Sc3HfAu4 [R-3m] by r2SCAN -> 3d orbital population per Sc atom (occupied states) 1.8, centre of gravity of the occupied Sc 3d states with respect to the Fermi energy -2.47 eV, 5d orbital population per Hf atom (occupied states) 3.1, centre of gravity of the occupied Hf 5d states with respect to the Fermi energy -2.92 eV, 5d orbital population per Au atom (occupied states) 9.5, centre of gravity of the occupied Au 5d states with respect to the Fermi energy -5.35 eV
WMoCr2 [Fm-3m] by r2SCAN -> ħω_p (intraband, unscreened) 5.84 eV, lowest plasmon energy 11.59 eV, absorptance averaged over the solar spectrum in the opaque limit 37 %, luminous transmittance T_lum for a 10 nm thin film 12 %, mean interband ε″ (800–2500 nm) 39
LaPd2F8 [C2/m] by HSE06 -> theoretical direct gap Eg^dir 2.48 eV
Li5AlS4 [P21/m] by r2SCAN with spin–orbit coupling -> SOC-induced valence-band spin splitting 0.00 meV, spin-splitting parameter α of the valence band 0.00 eV Å, energy separation of the spin-split conduction bands 0.00 meV, spin-splitting coefficient α for conduction electrons 0.00 eV Å
CaYPdGa [F-43m] by r2SCAN -> 4d orbital population per Y atom (occupied states) 2.1, centre of gravity of the occupied Y 4d states with respect to the Fermi energy -1.92 eV, 4d orbital population per Pd atom (occupied states) 9.4, centre of gravity of the occupied Pd 4d states with respect to the Fermi energy -2.89 eV, 4s orbital population per Ga atom (occupied states) 1.4, centre of gravity of the occupied Ga 4s states with respect to the Fermi energy -6.12 eV
ZrPd12Al3 [P4/mmm] by r2SCAN -> V/N 14.9 Å³/atom
Ta6W5Ge [Immm] by r2SCAN -> total DOS at the Fermi energy calculated with SOC 0.55 per eV per atom
NaCaMnCl5 [C2/c] by HSE06 -> largest unsigned sphere-projected magnetic moment among manganese sites 4.34 Bohr magnetons
Y4Ir3Ga16 [P4/mmm] by r2SCAN -> Y 4d partial density of states at the Fermi level per eV per Y atom 0.17, Ir 5d partial density of states at the Fermi level per eV per Ir atom 0.14, Ga 4s partial density of states at the Fermi level per eV per Ga atom 0.020, Ga 4p partial density of states at the Fermi level per eV per Ga atom 0.11
Ca8NiZn2 [C2/m] by r2SCAN -> Ca 3d partial density of states at the Fermi level per eV per Ca atom 0.58, Ni 3d partial density of states at the Fermi level per eV per Ni atom 0.14, Zn 3d partial density of states at the Fermi level per eV per Zn atom 0.004
Rb2MgSn [Cmcm] by r2SCAN -> V/N 43.3 Å³/atom
CaPt2Ga5 [Immm] by r2SCAN -> imaginary dielectric function ε2 (interband only) at 3 eV 13, imaginary dielectric function ε2 (interband only) at 5 eV 7.0